First-principles data

interstitial H in amorphous In-Sn oxide (In:Sn = 9:1) by HSE06 hybrid DFT (remark: a learned potential made the glass; not checked against measurements; some of its traps are shallow in r2SCAN, and may ionise in a larger cell) -> inter-site SD of the energy change on going from the hydride to a hydroxyl beside two trapped electrons at net charge -1 0.69 eV
decomposition of adsorbed Ru(CO)$_{5}$ to adsorbed Ru(CO)$_{4}$ and adsorbed CO on Ru(0001) with 5.0 preadsorbed O atoms per nm², surface cell area 1.59 nm² by harmonic transition-state theory on optB88-vdW//rev-vdW-DF2 (remark: the same calculation in rev-vdW-DF2 missed its lab check on clean surfaces' barriers; a ligand is bound by another atom than usual; an adsorbed state may be short-lived; may be too fast, as any rise to the separated fragments isn't counted) -> 200 °C forward rate constant, log10(k/s⁻¹) 12.7, 300 °C forward rate constant, log10(k/s⁻¹) 12.6, 400 °C forward rate constant, log10(k/s⁻¹) 12.6
cleavage of the Ge–Si bond by aqueous OH⁻ in the Ge(SiH$_{3}$)(OH)$_{2}$-SiH$_{3}$ cluster model of SiGe, 4 extra explicit H2O, [etchant] = 1 M, associative pathway by ωB97M-V/SMD//B3LYP-D4 (remark: this method missed its lab check; ωB97M-V's barriers for Ge and SiGe are far above those from measured etch rates) -> activation free energy at 25 °C (largest rise from the reactants or any earlier minimum) 70.6 kJ mol⁻¹, common logarithm of the transition-state theory (TST) rate per bond per second in 1 molar etchant at 25 °C 0.4, per-bond log_10(k$_{TST}$/L mol⁻¹ s⁻¹) at 25 °C in the dilute limit 0.4
non-crystalline In–Ga–Zn oxide with [In]:[Ga]:[Zn] = 2:1:2, In atom (with a share of the trapped electrons; neighbours O at 2.08, 2.13, 2.13 and 2.32 Å; H at 2.36 Å; nearest metal Ga at 2.78 Å; 2.23 Å from the defect) at an O vacancy with one H 2.2 Å away (charge -1; as H on metal; the missing O was bonded to 3 In and 1 Ga; the metals nearest to the vacant site are Ga at 1.6 Å, In at 2.2 Å, In at 2.5 Å, In at 2.5 Å and Ga at 3.4 Å) by r2SCAN meta-GGA (remark: not checked against measurements; a learned potential made the glass; it may ionize in a larger cell; metals trap two of the electrons, and in HSE06 such forms are almost never as stable as charge +1; without the cell's charged background, about 0.2 eV higher per unit of positive charge; with the core hole its sign may differ) -> initial-state In 1s core-level binding energy shift relative to the In average in the defect-free film 0.31 eV, initial-state In 1s core-level binding energy shift relative to the same atom in the defect-free structure 0.04 eV
non-crystalline In–Ga–Zn oxide with [In]:[Ga]:[Zn] = 2:1:3, O atom (neighbours Zn at 1.90 Å (which has 4 O), In at 2.08 Å (5 O), In at 2.15 Å (6 O), In at 2.28 Å (6 O)), quenched structure 3, no defects, broadening of 1 eV, energy axis shifted so the ZnO peak matches experiment by LAK with a full core hole on r²SCAN geometries (remark: not checked against measurements; a learned potential made the glass) -> oxygen K-edge photoabsorption cross section at peak 1 of 5 0.94 Mb, maximum cross-section σ$_{max}$ of O K-edge absorption peak 2 of 5 0.83 Mb, absolute height of the 3rd of 5 oxygen K-edge absorption peaks 0.60 Mb, O K-edge XAS intensity at the top of peak 4 of 5 (as a cross section) 0.45 Mb, O K-edge XAS intensity at the top of peak 5 of 5 (as a cross section) 0.46 Mb
the reaction N2H4* → 2 NH2* on Ir(111) precovered with 2.5 Me-amd per nm², 1.61 nm² cell, Me-amd: N,N'-dimethylacetamidinate by harmonic transition-state theory on RPBE//rev-vdW-DF2 -> 200 °C forward rate constant, log10(k/s⁻¹) 6.3, 300 °C forward rate constant, log10(k/s⁻¹) 7.4, 400 °C forward rate constant, log10(k/s⁻¹) 8.1, log10 of the reverse reaction rate per site in s⁻¹ at unit coverages and 300 °C -2.3
hexagonal cobalt [P6$_{3}$/mmc, No. 194], sheared along [-12-10] on (10-10), cell otherwise free to relax by DFT (PBEsol) -> d(Co–Co) (most elongated Co–Co bond, shear strain γ = 14%) 2.667 Å, d(Co–Co) (most elongated Co–Co bond, shear strain γ = 17.5%) 2.736 Å
Ni2Al3 [P-3m1], Fe on Al's site, the lowest of the inequivalent sites by r2SCAN meta-GGA -> Bader charge on Fe 0.41 e, Fe site moment, m(Fe) 3.16 Bohr magnetons, trace of the relaxation volume tensor -0.3 Å³, minimum Fe-Ni distance 2.41 Å, minimum Fe-Al distance 2.86 Å
amorphous phase of Hf$_{2}$Si$_{2}$O$_{5}$N$_{2}$, reaction Hf-O + H2 → Hf-H + H-O of one molecule with one Hf-O bond, at the bond with the lowest TS energy found by r²SCAN on r²SCAN+rVV10 geometries (remark: barely checked against measurements; a learned potential made the glass; probably about 0.2 eV too low, to judge by coupled cluster on molecules; the search is unsure in glasses with a metal; the attacked bond doesn't fully break; a higher saddle may lie on the way) -> E$_{act}$ with respect to the molecule's most favorable state next to the bond 0.93 eV
α-cristobalite SiO2(101) with 4.9 single silanols per nm², Cl atom (bonded to W; one of 3 alike) of intact adsorbed WCl5, coverage 0.61 per nm² by r²SCAN ΔSCF on r²SCAN+rVV10 geometries (remark: its lab check passed, but had no case like this; less sure, as electrons probably drifted into a level that the hole pulls down) -> Cl 2p3/2 core ionization energy (relative to the vacuum level of the surface with no adsorbate, calibrated using one experimental peak) 204.64 eV
zinc blende indium(III) phosphide, Na in an interstitial position ($\mathrm{Na_{i}}$), defect charge +1, carrier-phonon scattering not included by HSE06 (partly with r²SCAN force constants) + T-matrix and Boltzmann transport (remark: the same calculation in r2SCAN missed its lab check on dopants that give free carriers; the defect's scattering is probably a little low) -> defect density required to reduce the lattice thermal conductivity by 10% at 300 K 8.3e+18 cm^-3, defect density required to reduce the lattice thermal conductivity by 50% at 300 K 1.2e+20 cm^-3
silicon-I, Bi–vacancy pair (VSi–BiSi), charge -1, spin 1, about C3v symmetry, nucleus: Si with 4 Si at 2.36 to 2.37 Å, 2.36 Å from the atom with the most spin, mean of 6 alike by DD-PBE0 on HSE06 geometries -> spin-up minus spin-down electron count in the atom's Voronoi cell 0.037 electrons
fluorinated α-Al$_{2}$O$_{3}$ (0001) surface with an F coverage of 10.2 nm⁻², reaction Al(THF)* + THF(g) → Al(THF)2* at a top Al atom (originally bonded to 3 F and 3 O), after surface restructuring, in a cell of 1.37 nm² by RPBE//r²SCAN+rVV10 (remark: not checked against measurements; a state may be metastable; the surface has many rebuilt forms, and lower ones may exist) -> reaction energy of the ligand's uptake 0.88 eV
non-crystalline In–Ga–Zn oxide with [In]:[Ga]:[Zn] = 1:3:2, O atom (bonded to 1 In, 2 Ga and 1 Zn; 2.69 Å from the defect) at an O vacancy holding one H (charge +1; as H on metal; the missing O was bonded to 1 Ga and 3 Zn; nearest metals Zn at 1.9 Å, Zn at 1.9 Å, Ga at 2.4 Å, Zn at 3.0 Å and Ga at 3.4 Å) by LAK on r²SCAN geometries (remark: such values missed their lab check; a learned potential made the glass; the sign means little, as η is near 1) -> ¹⁷O quadrupolar coupling constant C_Q 2.78 MHz
monoclinic hafnia [P2$_{1}$/c, No. 14], Nb-N pair (NbHf–NO), charge +1, spin 1/2, on the O site with 3 Hf at a mean 2.08 Å, about C1 symmetry, nucleus: Hf with 6 O at 2.02 to 2.25 Å and 1 N at 2.23 Å, 2.23 Å from the atom with the most spin by r²SCAN on HSE06 geometries (remark: this charge is never the stable one) -> spin-up minus spin-down electron count in the atom's Voronoi cell -0.007 electrons
fluorinated m-ZrO$_{2}$(-111), F areal density 18.0 × 10¹⁴ cm⁻², reaction Zr* + 4 F* + 2 N2H4(g) → Zr vacancy + ZrF4(N2H4)2(g) at a top Zr atom (originally bonded to 6 F; already out on the surface, 6.4 Å from its lattice site), after surface restructuring, in a cell of 1.33 nm² by RPBE//r²SCAN+rVV10 (remark: not checked against measurements; the surface has many rebuilt forms, and lower ones may exist; the surface is metastable, as it has a lower form) -> overall reaction energy, normalized per atom removed -0.32 eV